Calculated properties

rev-vdW-DF2 predicts that thortveitite-type Y$_{2}$Si$_{2}$O$_{7}$ has an effective mass of electrons of 0.53 m₀.
RPBE predicts that Si3TiO8 (space group Cmmm) has an effective mass of electrons of 0.63 m₀.
PBEsol gives Ge1 N8 Si2 Sn3 (space group Pm) (at 2 GPa) an effective mass of electrons of 0.26 m₀.
LDA predicts that Pb2ZrSnO6 (space group R3m) has an effective mass of electrons of 0.34 m₀.
r2SCAN predicts that Ga2 Ge1 O7 Si1 (space group Cm) (in the In$_{2}$GeSiO$_{7}$ lattice) has an effective mass of electrons of 0.27 m₀.
RPBE predicts that Mg2 O6 Si1 Ti1 (space group R3) has an effective mass of electrons of 2.09 m₀.
PBEsol gives Cs2Pb2Br5I (space group Cmmm) an effective mass of electrons of 0.21 m₀.
PBE+D3(BJ) gives Al1 B3 N4 (space group Pmm2) (at 2 GPa) an effective mass of electrons of 0.74 m₀.
PW91 predicts that Al1 B1 N2 (space group P$\bar{6}$m2) has an effective mass of electrons of 0.83 m₀.
r2SCAN+D3(BJ) predicts that Cl3 O1 Ta1 (space group P4$_{2}$/mnm) (at 1.5 GPa) has an effective mass of electrons of 1.04 m₀.
PBE gives Bi1 Cs1 (space group P2$_{1}$/c) (shear strain of +2.25% between the [001] and [010] directions) an effective mass of electrons of 0.53 m₀.
PBE gives Ge1 O8 Si2 Sn1 (space group Pmmm) (shear strain of +0.75% between the [100] and [001] directions) an effective mass of electrons of 0.28 m₀.
PBEsol predicts that MgCdZnO3 (space group Cm) (at 8 GPa) has an effective mass of electrons of 0.19 m₀.
LDA predicts that Ca1 Cd1 F4 (space group P4/mmm) (+1.6% (100) biaxial strain, out-of-plane dimension fixed) has an effective mass of electrons of 0.49 m₀.
PBE predicts that Ba2 Hf1 O8 Si2 (space group P4bm) has an effective mass of electrons of 0.48 m₀.
LAK gives Al2 In1 O6 Sc1 (space group P$\bar{3}$m1) an effective mass of electrons of 0.47 m₀.
PBE+D3(BJ) predicts that Cs2 Te3 (space group Cmc2$_{1}$) has an effective mass of electrons of 0.45 m₀.
PBEsol predicts that Hf1 Sn1 Te4 (space group I$\bar{4}$) (remark: doubtful: the gap is so narrow that the bands may be inverted) has an effective mass of electrons of 0.62 m₀.
LAK gives ordered Mg$_{0.6}$Zn$_{0.4}$O (space group R$\bar{3}$m) an effective mass of electrons of 0.35 m₀.
optB88-vdW predicts that Hf3 S1 Se5 (space group R3) (ε$_{biax}$ = -0.5% in the (0001) plane) has an effective mass of electrons of 0.48 m₀.
Measurements on unstrained GaAs (F-43m) find an electron mass of 0.07 m_e (300 K). PBE gives zinc-blende GaAs (space group F-43m) (-3% biaxial strain in the (001) plane) (remark: doubtful: the gap is so narrow that the bands may be inverted) an effective mass of electrons of 0.02 m₀.
PBEsol gives Nb2 O10 Ta1 V1 (space group Pm) (uniaxial strain ∥ [010]: -2%) an effective mass of electrons of 1.62 m₀.
rSCAN predicts that Al1 Cu2 Ga1 O4 (space group P$\bar{3}$m1) has an effective mass of electrons of 0.55 m₀.
LDA predicts that cubic CaZrO3 (space group Pm-3m) (on the lattice of SrZrO3) has an effective mass of electrons of 0.50 m₀.